Relaxed structures from a DFT study of P substituting for Ni at the coincidence interface of Si-terminated NiSi2(111) with N-terminated TiN(111)

They can include metastable forms and reference structures, such as a clean host or a free molecule. Learned potentials proposed many of the starting structures, and made any amorphous part.

A periodic cell (N48Ni35PSi72Ti36), relaxed in r2SCAN with the first 45 atoms held:
192
Lattice="9.52 3.2978 0 -7.616 6.5957 0 -0.0159 -0.3525 24.9285" pbc="T T T"
Ti 0.306 1.656 19.233
Ti 2.287 3.661 19.218
Ti -0.454 4.377 19.205
Ti -3.348 4.911 19.335
Ti -6.318 5.461 19.349
Ti 3.211 0.944 19.36
Ti -2.504 2.222 19.355
Ti 8.033 2.756 19.421
Ti 5.094 3.204 19.421
Ti 4.212 5.913 19.357
Ti 1.45 6.527 19.365
Ti -1.447 7.036 19.392
N 1.895 2.041 20.399
N -0.888 2.814 20.391
N 1.159 4.834 20.39
N 4.813 1.485 20.456
N 6.697 3.858 20.46
N -1.688 5.34 20.525
N 0.177 7.631 20.457
N 0.099 0.089 20.561
N -3.789 3.319 20.61
N 3.753 4.257 20.557
N -4.71 5.871 20.609
N 3.059 7.093 20.62
Si -4.98 4.329 21.495
Si 1.004 1.163 21.707
Si -1.187 4.036 21.697
Si 2.369 4.491 21.696
Si 6.536 4.207 22.139
Si 0.58 7.601 22.135
Si -3.011 7.752 22.138
Ni -3.132 3.182 22.677
Ni -4.908 6.486 22.681
Ni 2.627 6.594 22.68
Ni 0.74 3.223 22.897
Ni 8.427 3.162 22.915
Ni 4.562 3.312 22.918
Ni -1.251 6.493 22.939
Si -1.142 2.089 23.432
Si 2.664 2.154 23.442
Si 0.696 5.419 23.445
Si 6.453 2.124 23.494
Si -3.08 5.336 23.52
Si 4.481 5.473 23.521
Si 2.723 8.744 23.526
Si -3.06 3.594 0.051
Si -4.899 6.876 0.051
Si 2.693 6.951 0.06
Si 0.79 3.604 0.176
Si 8.448 3.62 0.188
Si 4.56 3.658 0.192
Si -1.133 6.866 0.203
Ni -1.156 2.527 0.894
Ni 2.704 2.46 0.905
Ni 6.49 2.52 0.893
Ni -3.028 5.775 0.941
Ni 0.825 5.835 0.894
Ni 4.573 5.857 0.946
Ni 2.729 9.13 0.951
Si 2.694 4.693 1.644
Si 0.803 8.028 1.644
Si 0.777 1.441 1.677
Si -4.92 4.734 1.697
Si -1.095 4.717 1.654
Si 6.484 4.728 1.66
Si -3.016 7.991 1.679
Si 2.717 2.523 3.234
Si 6.51 2.55 3.231
Si -1.113 2.552 3.223
Si -3 5.838 3.241
Si 0.821 5.841 3.214
Si -6.801 5.872 3.248
Si 4.62 5.872 3.241
Ni 0.803 8.048 3.946
Ni 0.784 1.489 4.018
Ni -1.072 4.749 3.97
Ni 2.724 4.721 3.951
Ni -4.895 4.788 4.001
Ni 6.515 4.753 3.983
Ni -2.997 8.029 4.02
Si -2.988 3.659 4.74
Si 2.725 6.948 4.68
Si 0.814 3.67 4.814
Si 4.644 3.654 4.771
Si 8.416 3.658 4.766
Si -1.079 6.927 4.768
Si -4.946 6.987 4.816
Si -4.892 4.847 6.302
Si 2.773 4.766 6.279
Si 0.836 8.043 6.264
Si -2.995 8.068 6.349
Si -1.074 4.704 6.363
Si 6.601 4.803 6.388
Si 0.709 1.568 6.47
Ni 2.8 6.981 6.918
Ni 8.415 3.581 7.03
Ni -3.03 3.724 6.986
Ni 4.671 3.665 7.055
Ni 0.888 3.795 7.114
Ni -1.057 6.941 7.053
Ni -4.947 7.04 7.127
Si 4.638 5.848 7.811
Si -3.022 5.908 7.799
Si 0.902 5.962 7.816
Si 6.515 2.547 7.871
Si 2.771 2.651 7.93
Si -6.824 5.823 7.872
Ni -1.093 2.544 8.342
Si -3.048 3.708 9.23
Si 8.312 3.627 9.342
Si 2.652 6.816 9.283
Si 0.754 3.656 9.388
Si -1.303 6.958 9.358
Si 4.624 3.639 9.506
Si -5.189 7.143 9.52
Ni -3.238 6.004 10.04
Ni 6.493 2.441 10.139
Ni 4.618 5.83 10.102
Ni 0.43 1.591 10.228
Ni 2.695 2.754 10.222
Ni 2.426 8.887 10.18
Si -4.954 4.742 10.504
P 0.15 5.627 10.508
Si -1.51 2.631 10.736
Si 4.566 1.53 11.214
Si 0.506 7.884 11.321
Si 6.493 4.246 11.435
Si -1.817 4.952 11.451
Si 2.316 3.744 12.228
Si 0.39 1.587 12.348
Si -6.238 5.432 12.34
Si 4.292 6.025 12.275
N 4.755 1.553 13.006
N 0.178 7.639 13.047
N 6.687 3.822 13.138
N 3.773 4.441 13.073
N -1.833 5.324 13.136
N 3.061 7.118 13.114
N 0.226 -0.02 13.153
N 1.891 2.202 13.161
N 1.155 4.766 13.161
N -0.78 2.538 13.272
N -3.853 3.162 13.266
N -4.818 5.948 13.269
Ti 6.404 2.064 14.19
Ti -0.197 5.948 14.165
Ti -3.119 6.497 14.168
Ti -2.171 3.679 14.263
Ti -1.28 0.964 14.384
Ti 3.62 2.63 14.359
Ti 5.459 4.8 14.408
Ti 1.613 8.171 14.406
Ti 1.718 0.516 14.533
Ti 0.677 3.268 14.46
Ti -4.951 4.337 14.514
Ti 2.586 5.461 14.457
N -0.581 4.343 15.55
N -1.496 7.051 15.477
N 3.316 1.007 15.595
N 0.373 1.565 15.64
N -2.487 2.096 15.598
N 7.978 2.65 15.588
N 5.158 3.171 15.585
N 2.323 3.767 15.609
N -3.372 4.864 15.58
N 1.319 6.545 15.582
N -6.284 5.433 15.66
N 4.191 5.956 15.658
Ti 4.841 1.549 16.826
Ti 2.008 2.123 16.844
Ti -0.887 2.658 16.822
Ti 1.031 4.906 16.807
Ti -1.829 5.422 16.755
Ti 0.098 7.629 16.831
Ti 0.08 -0.083 16.874
Ti -3.75 3.196 16.862
Ti 6.717 3.747 16.856
Ti 3.891 4.326 16.863
Ti -4.645 5.962 16.86
Ti 2.935 7.096 16.882
N 0.71 3.234 17.993
N -2.145 3.804 18.042
N 1.657 0.467 18.067
N -1.251 1.034 18.082
N 6.429 2.114 18.14
N 3.608 2.617 18.082
N -4.99 4.326 18.109
N 5.465 4.846 18.118
N 2.639 5.419 18.064
N -0.209 6.016 18.058
N -3.054 6.518 18.094
N 1.65 8.19 18.116

A periodic cell (N48Ni35PSi72Ti36), relaxed in r2SCAN with the first 45 atoms held:
192
Lattice="9.52 3.2978 0 -7.616 6.5957 0 -0.0159 -0.3525 24.9285" pbc="T T T"
Ti 0.306 1.656 19.233
Ti 2.287 3.661 19.218
Ti -0.454 4.377 19.205
Ti -3.348 4.911 19.335
Ti -6.318 5.461 19.349
Ti 3.211 0.944 19.36
Ti -2.504 2.222 19.355
Ti 8.033 2.756 19.421
Ti 5.094 3.204 19.421
Ti 4.212 5.913 19.357
Ti 1.45 6.527 19.365
Ti -1.447 7.036 19.392
N 1.895 2.041 20.399
N -0.888 2.814 20.391
N 1.159 4.834 20.39
N 4.813 1.485 20.456
N 6.697 3.858 20.46
N -1.688 5.34 20.525
N 0.177 7.631 20.457
N 0.099 0.089 20.561
N -3.789 3.319 20.61
N 3.753 4.257 20.557
N -4.71 5.871 20.609
N 3.059 7.093 20.62
Si -4.98 4.329 21.495
Si 1.004 1.163 21.707
Si -1.187 4.036 21.697
Si 2.369 4.491 21.696
Si 6.536 4.207 22.139
Si 0.58 7.601 22.135
Si -3.011 7.752 22.138
Ni -3.132 3.182 22.677
Ni -4.908 6.486 22.681
Ni 2.627 6.594 22.68
Ni 0.74 3.223 22.897
Ni 8.427 3.162 22.915
Ni 4.562 3.312 22.918
Ni -1.251 6.493 22.939
Si -1.142 2.089 23.432
Si 2.664 2.154 23.442
Si 0.696 5.419 23.445
Si 6.453 2.124 23.494
Si -3.08 5.336 23.52
Si 4.481 5.473 23.521
Si 2.723 8.744 23.526
Si -3.106 3.552 0.05
Si -4.941 6.833 0.054
Si 2.647 6.897 0.054
Si 0.73 3.556 0.175
Si 4.514 3.606 0.19
Si 8.402 3.564 0.188
Si -1.194 6.81 0.206
Ni 2.646 2.414 0.891
Ni -1.216 2.469 0.899
Ni 6.441 2.463 0.894
Ni 0.764 5.779 0.897
Ni 4.522 5.798 0.943
Ni 2.68 9.059 0.944
Ni -3.096 5.713 0.959
Si 0.719 1.37 1.65
Si 2.635 4.641 1.64
Si -4.987 4.658 1.721
Si -1.16 4.653 1.657
Si 6.422 4.665 1.67
Si -3.079 7.933 1.668
Si 0.746 7.964 1.651
Si -1.215 2.445 3.224
Si 2.619 2.438 3.216
Si 6.421 2.447 3.23
Si 0.721 5.744 3.216
Si 4.526 5.772 3.242
Si 2.622 9.051 3.239
Si -3.114 5.731 3.26
Ni 2.63 4.635 3.945
Ni 0.691 1.363 3.964
Ni -1.177 4.638 3.981
Ni 6.411 4.642 4.005
Ni -5.019 4.658 4.046
Ni -3.106 7.935 3.993
Ni 0.709 7.938 3.966
Si -1.199 6.82 4.746
Si -3.095 3.543 4.758
Si 0.719 3.54 4.755
Si 4.529 3.543 4.776
Si 8.32 3.548 4.752
Si 2.602 6.827 4.754
Si -5.048 6.868 4.787
Si 2.636 4.631 6.273
Si -5.069 4.671 6.347
Si -3.14 7.925 6.321
Si 0.676 7.897 6.291
Si 0.596 1.374 6.372
Si -1.206 4.545 6.377
Si 6.473 4.676 6.408
Ni 8.287 3.445 7.011
Ni -3.187 3.591 7.008
Ni 0.79 3.565 7.02
Ni -1.234 6.802 7.018
Ni 2.578 6.805 7.048
Ni 4.512 3.517 7.074
Ni -5.074 6.864 7.079
Si 6.407 2.403 7.846
Si 0.631 5.738 7.821
Si 4.502 5.711 7.799
Si -3.159 5.781 7.813
Si 2.596 2.427 7.945
Si 2.562 9.023 7.855
Ni -1.265 2.405 8.296
Si -3.151 3.579 9.265
Si 0.542 3.579 9.271
Si 4.429 3.397 9.433
Si 8.211 3.539 9.355
Si 2.426 6.845 9.371
Si -1.299 6.856 9.388
Si -5.229 7.081 9.509
Ni 6.361 2.416 10.134
Ni 0.497 5.743 10.11
Ni 4.399 5.671 10.093
Ni -3.261 5.905 10.074
Ni 0.378 1.55 10.156
Ni 2.433 8.937 10.169
P 2.461 4.454 10.303
Si -5.04 4.614 10.485
Si -1.495 2.651 10.74
Si -1.48 5.026 11.339
Si 0.432 7.786 11.256
Si -2.877 7.882 11.272
Si 6.5 4.243 11.443
Si 0.423 1.627 12.29
Si -6.202 5.455 12.332
Si 4.319 6.064 12.293
Si 2.275 3.912 12.406
N 4.783 1.54 13.01
N 1.928 2.298 13.037
N 0.186 7.668 13.031
N 0.263 0.021 13.124
N 6.704 3.834 13.139
N 3.789 4.477 13.112
N -1.758 5.345 13.056
N 3.073 7.14 13.124
N -0.749 2.562 13.24
N -3.828 3.182 13.261
N 1.127 4.843 13.26
N -4.794 5.969 13.26
Ti 6.433 2.088 14.206
Ti -2.151 3.724 14.227
Ti -0.204 5.99 14.183
Ti -3.094 6.483 14.181
Ti 3.666 2.623 14.346
Ti -1.252 0.991 14.363
Ti 5.49 4.817 14.418
Ti 1.613 8.193 14.377
Ti 1.731 0.516 14.528
Ti 0.673 3.269 14.49
Ti -4.932 4.36 14.512
Ti 2.607 5.516 14.526
N -1.485 7.068 15.489
N 3.331 1.021 15.587
N 0.389 1.578 15.626
N -2.466 2.115 15.585
N 7.994 2.673 15.581
N 5.17 3.185 15.586
N 2.339 3.778 15.612
N -0.567 4.358 15.553
N -3.348 4.874 15.573
N 1.328 6.575 15.6
N -6.269 5.455 15.653
N 4.214 5.976 15.669
Ti 4.854 1.562 16.825
Ti 2.018 2.132 16.842
Ti -0.879 2.66 16.815
Ti 1.041 4.919 16.822
Ti -1.812 5.431 16.757
Ti -4.62 5.979 16.85
Ti 0.116 7.642 16.835
Ti 0.088 -0.059 16.862
Ti -3.736 3.217 16.854
Ti 6.724 3.757 16.851
Ti 3.901 4.333 16.868
Ti 2.951 7.124 16.892
N 0.715 3.237 17.992
N -2.135 3.81 18.041
N 1.665 0.471 18.062
N -1.247 1.039 18.082
N 6.434 2.124 18.141
N 3.614 2.622 18.082
N -4.977 4.339 18.112
N 5.474 4.856 18.115
N 2.646 5.432 18.066
N -0.203 6.027 18.064
N -3.045 6.523 18.095
N 1.655 8.204 18.118

A periodic cell (N48Ni35PSi72Ti36), relaxed in r2SCAN with the first 45 atoms held:
192
Lattice="9.52 3.2978 0 -7.616 6.5957 0 -0.0159 -0.3525 24.9285" pbc="T T T"
Ti 0.306 1.656 19.233
Ti 2.287 3.661 19.218
Ti -0.454 4.377 19.205
Ti -3.348 4.911 19.335
Ti -6.318 5.461 19.349
Ti 3.211 0.944 19.36
Ti -2.504 2.222 19.355
Ti 8.033 2.756 19.421
Ti 5.094 3.204 19.421
Ti 4.212 5.913 19.357
Ti 1.45 6.527 19.365
Ti -1.447 7.036 19.392
N 1.895 2.041 20.399
N -0.888 2.814 20.391
N 1.159 4.834 20.39
N 4.813 1.485 20.456
N 6.697 3.858 20.46
N -1.688 5.34 20.525
N 0.177 7.631 20.457
N 0.099 0.089 20.561
N -3.789 3.319 20.61
N 3.753 4.257 20.557
N -4.71 5.871 20.609
N 3.059 7.093 20.62
Si -4.98 4.329 21.495
Si 1.004 1.163 21.707
Si -1.187 4.036 21.697
Si 2.369 4.491 21.696
Si 6.536 4.207 22.139
Si 0.58 7.601 22.135
Si -3.011 7.752 22.138
Ni -3.132 3.182 22.677
Ni -4.908 6.486 22.681
Ni 2.627 6.594 22.68
Ni 0.74 3.223 22.897
Ni 8.427 3.162 22.915
Ni 4.562 3.312 22.918
Ni -1.251 6.493 22.939
Si -1.142 2.089 23.432
Si 2.664 2.154 23.442
Si 0.696 5.419 23.445
Si 6.453 2.124 23.494
Si -3.08 5.336 23.52
Si 4.481 5.473 23.521
Si 2.723 8.744 23.526
Si -3.094 3.585 0.054
Si -4.936 6.867 0.054
Si 2.658 6.932 0.055
Si 0.749 3.595 0.176
Si 4.526 3.645 0.193
Si 8.412 3.603 0.19
Si -1.183 6.848 0.205
Ni -1.197 2.513 0.898
Ni 2.662 2.452 0.901
Ni 6.453 2.499 0.898
Ni 0.779 5.824 0.895
Ni 4.534 5.844 0.946
Ni 2.688 9.1 0.948
Ni -3.085 5.762 0.959
Si 2.648 4.685 1.641
Si 0.735 1.413 1.656
Si -4.973 4.712 1.725
Si -1.145 4.705 1.652
Si 6.437 4.709 1.662
Si -3.064 7.98 1.69
Si 0.76 8.008 1.663
Si -1.181 2.525 3.225
Si 2.642 2.506 3.228
Si 6.444 2.518 3.239
Si 0.745 5.822 3.214
Si 4.547 5.849 3.245
Si 2.642 9.125 3.249
Si -3.091 5.82 3.263
Ni 2.648 4.708 3.942
Ni 0.716 1.436 3.978
Ni -4.991 4.749 4.049
Ni -1.154 4.731 3.967
Ni 6.442 4.722 3.981
Ni -3.079 8.022 4.039
Ni 0.732 8.012 3.985
Si -3.063 3.625 4.74
Si 0.733 3.625 4.751
Si 8.341 3.633 4.76
Si 4.56 3.651 4.788
Si -1.171 6.902 4.778
Si 2.636 6.904 4.755
Si -5.023 6.96 4.823
Si 2.651 4.73 6.277
Si -5.017 4.804 6.35
Si 0.713 7.998 6.312
Si 0.624 1.497 6.406
Si -1.175 4.686 6.359
Si 6.511 4.789 6.378
Si -3.104 8.063 6.373
Ni 8.323 3.556 7.018
Ni -3.127 3.7 6.975
Ni 0.779 3.686 7.009
Ni 2.641 6.902 7.044
Ni 4.556 3.69 7.087
Ni -1.199 6.924 7.072
Ni -5.037 7.012 7.138
Si 0.666 5.832 7.847
Si -3.117 5.885 7.824
Si 6.434 2.521 7.851
Si 2.636 2.611 7.911
Si 4.573 5.889 7.907
Si 2.6 9.145 7.856
Ni -1.193 2.5 8.326
Si -3.076 3.726 9.22
Si 8.296 3.59 9.348
Si 0.574 3.689 9.319
Si 2.419 6.947 9.298
Si 4.566 3.729 9.413
Si -1.326 6.996 9.496
Si -5.17 7.132 9.59
Ni 6.363 2.567 10.134
Ni 0.489 5.841 10.127
Ni -3.244 5.952 10.076
Ni 0.386 1.622 10.22
Ni 2.634 2.819 10.22
Ni 2.525 8.972 10.181
Si -4.976 4.474 10.46
P 2.951 5.069 10.459
Si -1.527 2.715 10.741
Si 4.502 1.515 11.22
Si -1.463 5.066 11.331
Si 0.438 7.889 11.251
Si 6.679 4.19 11.534
Si 4.235 6.087 12.218
Si 0.411 1.61 12.345
Si 2.315 3.773 12.316
Si -6.237 5.46 12.315
N 4.762 1.556 13.002
N -1.769 5.343 13.048
N 0.181 7.678 13.019
N 3.808 4.425 13.125
N 3.045 7.141 13.121
N 0.237 0.004 13.163
N 1.905 2.215 13.179
N 6.752 3.802 13.199
N 1.158 4.77 13.191
N -4.809 5.948 13.233
N 5.659 6.438 13.219
N -0.762 2.55 13.266
Ti -0.186 5.958 14.146
Ti -3.098 6.477 14.132
Ti 6.425 2.054 14.21
Ti -2.165 3.706 14.21
Ti -1.232 0.983 14.42
Ti 3.651 2.617 14.369
Ti 5.47 4.808 14.397
Ti 1.613 8.169 14.381
Ti 1.732 0.506 14.528
Ti 0.678 3.268 14.491
Ti -4.94 4.333 14.487
Ti 2.6 5.47 14.478
N -0.576 4.353 15.544
N -1.488 7.049 15.471
N 3.33 1.003 15.59
N 0.389 1.567 15.648
N -2.476 2.111 15.588
N 7.989 2.653 15.593
N 5.171 3.176 15.587
N 2.334 3.769 15.62
N -3.357 4.866 15.552
N 1.328 6.552 15.581
N -6.27 5.434 15.652
N 4.207 5.96 15.653
Ti -1.821 5.428 16.738
Ti 4.85 1.551 16.829
Ti 2.01 2.122 16.849
Ti -0.886 2.663 16.825
Ti -3.739 3.207 16.847
Ti 1.037 4.915 16.815
Ti -4.624 5.963 16.846
Ti 0.115 7.63 16.834
Ti 0.088 -0.081 16.875
Ti 6.719 3.751 16.859
Ti 3.902 4.328 16.865
Ti 2.947 7.104 16.879
N 0.714 3.236 17.994
N -2.142 3.809 18.037
N 1.666 0.462 18.064
N -1.246 1.036 18.082
N 6.434 2.117 18.139
N 3.613 2.618 18.082
N -4.982 4.329 18.106
N 5.471 4.854 18.116
N 2.643 5.424 18.064
N -0.207 6.019 18.059
N -3.049 6.517 18.093
N 1.656 8.19 18.117

A periodic cell (N48Ni35PSi72Ti36), relaxed in r2SCAN with the first 45 atoms held:
192
Lattice="9.52 3.2978 0 -7.616 6.5957 0 -0.0159 -0.3525 24.9285" pbc="T T T"
Ti 0.306 1.656 19.233
Ti 2.287 3.661 19.218
Ti -0.454 4.377 19.205
Ti -3.348 4.911 19.335
Ti -6.318 5.461 19.349
Ti 3.211 0.944 19.36
Ti -2.504 2.222 19.355
Ti 8.033 2.756 19.421
Ti 5.094 3.204 19.421
Ti 4.212 5.913 19.357
Ti 1.45 6.527 19.365
Ti -1.447 7.036 19.392
N 1.895 2.041 20.399
N -0.888 2.814 20.391
N 1.159 4.834 20.39
N 4.813 1.485 20.456
N 6.697 3.858 20.46
N -1.688 5.34 20.525
N 0.177 7.631 20.457
N 0.099 0.089 20.561
N -3.789 3.319 20.61
N 3.753 4.257 20.557
N -4.71 5.871 20.609
N 3.059 7.093 20.62
Si -4.98 4.329 21.495
Si 1.004 1.163 21.707
Si -1.187 4.036 21.697
Si 2.369 4.491 21.696
Si 6.536 4.207 22.139
Si 0.58 7.601 22.135
Si -3.011 7.752 22.138
Ni -3.132 3.182 22.677
Ni -4.908 6.486 22.681
Ni 2.627 6.594 22.68
Ni 0.74 3.223 22.897
Ni 8.427 3.162 22.915
Ni 4.562 3.312 22.918
Ni -1.251 6.493 22.939
Si -1.142 2.089 23.432
Si 2.664 2.154 23.442
Si 0.696 5.419 23.445
Si 6.453 2.124 23.494
Si -3.08 5.336 23.52
Si 4.481 5.473 23.521
Si 2.723 8.744 23.526
Si -3.086 3.617 0.051
Si -4.926 6.901 0.051
Si 2.666 6.972 0.054
Si 0.763 3.639 0.172
Si 4.531 3.687 0.19
Si 8.426 3.651 0.188
Si -1.174 6.892 0.202
Ni 2.672 2.494 0.903
Ni -1.178 2.57 0.897
Ni 6.464 2.552 0.879
Ni -3.072 5.799 0.948
Ni 0.784 5.87 0.887
Ni 4.539 5.89 0.939
Ni 2.703 9.153 0.948
Si 2.654 4.736 1.627
Si 6.452 4.766 1.637
Si 0.77 8.062 1.643
Si 0.744 1.469 1.663
Si -4.959 4.761 1.718
Si -1.133 4.762 1.664
Si -3.047 8.023 1.661
Si -1.153 2.625 3.225
Si 2.662 2.579 3.224
Si 6.468 2.603 3.21
Si -6.852 5.911 3.247
Si -3.069 5.888 3.25
Si 0.764 5.901 3.207
Si 4.562 5.926 3.234
Ni 2.664 4.786 3.928
Ni 6.47 4.819 3.938
Ni 0.752 8.1 3.944
Ni 0.731 1.527 3.991
Ni -4.966 4.822 4.04
Ni -1.133 4.837 3.995
Ni -3.039 8.09 3.982
Si -3.035 3.714 4.743
Si 4.585 3.721 4.704
Si 8.353 3.717 4.74
Si 2.647 6.993 4.723
Si 0.757 3.72 4.766
Si -4.984 7.047 4.782
Si -1.14 7.019 4.801
Si 4.548 1.583 6.321
Si 2.683 4.845 6.275
Si -4.974 4.879 6.34
Si 6.509 4.904 6.326
Si 0.747 8.118 6.269
Si 0.647 1.637 6.428
Si -1.132 4.831 6.397
Ni 4.579 3.779 6.94
Ni 8.301 3.67 6.989
Ni -3.077 3.813 6.989
Ni 0.814 3.839 7.024
Ni 2.644 7.027 6.99
Ni -5.005 7.118 7.063
Ni -1.151 7.11 7.112
Si -6.869 5.912 7.741
Si 4.568 5.937 7.78
Si -3.082 6.014 7.796
Si 2.71 2.758 7.876
Si 0.738 5.983 7.878
Si 6.37 2.751 7.961
Ni -1.04 2.688 8.314
Si 8.505 3.842 9.183
Si -2.914 3.84 9.256
Si 0.809 3.851 9.373
Si 2.657 6.888 9.366
Si -5.045 7.25 9.449
Si -1.147 7.313 9.465
Si 4.947 3.717 9.797
Ni -6.866 5.823 10.02
Ni 4.683 6.003 10.011
Ni 0.615 5.985 10.149
Ni -3.025 6.155 10.056
Ni 0.588 1.758 10.194
Ni 2.849 2.876 10.16
Si -4.829 4.889 10.454
P 0.449 8.685 10.579
Si -1.444 2.64 10.726
Si 4.474 1.563 11.223
Si -1.391 5.105 11.32
Si 6.805 3.899 11.4
Si 2.384 3.706 12.181
Si 4.345 5.973 12.181
Si 1.207 6.462 12.202
Si 0.403 1.615 12.318
Si -6.216 5.509 12.263
N 2.9 7.09 12.854
N 4.789 1.561 12.971
N 0.237 -0.011 13.109
N 1.901 2.237 13.146
N 6.743 3.744 13.138
N 3.799 4.445 13.051
N 1.228 4.873 13.069
N -1.737 5.319 13.061
N -4.822 5.917 13.243
N 5.642 6.449 13.23
N 0.226 7.489 13.221
N -0.766 2.55 13.251
Ti -3.107 6.474 14.138
Ti -2.174 3.69 14.194
Ti -1.169 8.609 14.181
Ti -1.252 0.971 14.392
Ti 3.65 2.605 14.352
Ti 5.499 4.779 14.369
Ti -0.294 5.911 14.37
Ti 1.733 0.524 14.508
Ti 0.682 3.274 14.46
Ti -4.953 4.33 14.489
Ti 2.64 5.403 14.529
Ti 1.628 8.207 14.466
N -3.384 4.846 15.547
N -1.51 7.044 15.518
N 3.331 0.997 15.583
N 0.388 1.576 15.622
N -2.478 2.097 15.575
N 7.985 2.65 15.602
N 5.177 3.16 15.569
N 2.337 3.758 15.607
N -0.59 4.31 15.585
N -6.266 5.43 15.649
N 1.36 6.539 15.626
N 4.217 5.95 15.653
Ti 4.854 1.535 16.827
Ti 2.02 2.135 16.825
Ti -0.888 2.664 16.805
Ti -3.742 3.18 16.834
Ti 6.734 3.737 16.85
Ti 1.05 4.893 16.841
Ti -1.844 5.401 16.768
Ti -4.65 5.963 16.835
Ti 0.098 -0.087 16.869
Ti 3.897 4.324 16.862
Ti 2.958 7.095 16.902
Ti 0.117 7.628 16.863
N 0.712 3.223 17.996
N -2.148 3.793 18.045
N 1.669 0.471 18.064
N -1.245 1.032 18.078
N 6.431 2.114 18.145
N 3.614 2.612 18.08
N -4.975 4.327 18.105
N 5.475 4.844 18.112
N 2.647 5.417 18.069
N -0.212 6.01 18.063
N -3.053 6.515 18.095
N 1.661 8.196 18.121
